Simulation summary

compound  symmetry  system  functional  average DOS within approximately ±0.2 eV of the Fermi level [states/eV per atom]  energy relative to the unstrained structure [meV atom⁻¹]  average in-plane stress (tensile positive) [GPa]
ZrMoSe3Te  P3m1, trigonal  +0.5% biaxial strain in the (0001) plane  rVV10  0.438  0.401  0.545